We ran SevenNet-0 (machine-learned potential) on Au₃SrBaGe₄As (Pmm2) and found that its volume per atom is 23 Å^3/atom.

When CuCo (Pm-3m) is calculated with AM05, the net magnetic moment μ is 0.7 μB/atom.

We ran LDA on TaYN₂O (Ima2) (remark: doubtful: it includes the strain energy of another functional's geometry) and found that its energy per atom referenced to the Fmmm structure is -39.84 meV/atom.

We ran r2SCAN on Si₅Ge₆C (P3m1) (+0.75% [0001] uniaxial strain) and found that its strain energy is 0.668 meV/atom and its uniaxial stress (tension positive) is 1.448 GPa.

We ran PBE0 on CuS₂C₂O₆F₆ (P-1) and found that its calculated E_gap is 4.0 eV.

When LiTaO3 (Cmmm) is calculated with HSE06, the density is 6.123 g/cm^3, the average nearest-neighbor distance is 1.962 Å, the unit-cell edge length a is 5.641 Å, the unit cell dimension b is 11.59 Å, the cell parameter along the c axis is 3.912 Å and the average of the 12 shortest interatomic distances from the Li site is 2.781 Å. Measurements on LiTaO3 (R3c) find a density of 7450 kg/m³ (single crystal, trigonal 3m).

We ran r2SCAN on Rh₈V (I4/mmm) and found that its volume per atom is 14 Å^3/atom.

We ran MS2 on LaAuGa6 (P4/mmm) (+3% biaxial strain in the (001) plane) and found that its DOS within ~0.2 eV of EF is 0.281 states/eV per atom.

When Ir₂Nb (P6/mmm) is calculated with PBEsol, the incompressibility is 305 GPa.

When C₅H₄As₂O₃Se₂ (P-1) (at a pressure of 2 GPa) is calculated with r2SCAN+D3(BJ), the volume per atom is 13 Å^3/atom.

When Ta₂NiSe₆ (C2/m) (at a pressure of 0.5 GPa) is calculated with r2SCAN+rVV10, the calculated E_gap is 0.0 eV.

When CsGeBiCl₆ (P312) is calculated with PET-OMAD-S (machine-learned potential), the C44 is 5.40 GPa, the VRH Poisson's ratio is 0.352, the aggregate compressional wave velocity VP is 2.332 km/s, the aggregate shear-wave velocity VS is 1.114 km/s and the θD from elastic constants is 113.5 K.

When MnNF (Pmn2₁) (at a pressure of 4 GPa) is calculated with HSE06, the calculated E_gap is 1.3 eV.

We ran optB88-vdW on SnMnS₃ (P2₁/m) (magnetic moments reversed on every other (010) plane) and found that its highest spin magnetic moment among all atomic sites is 3.676 μB.

When C₆HBr₂N₃O₆ (C2) is calculated with PET-MAD-S 1.6+D3(BJ) (machine-learned potential), the lowest optical phonon frequency at Γ (imaginary shown as negative) is 42.05 cm⁻¹.

We ran HSE06 on CuAgCo₂ (P4mm) (remark: doubtful: it includes the strain energy of another functional's geometry) and found that its formation energy is 0.2 eV per atom.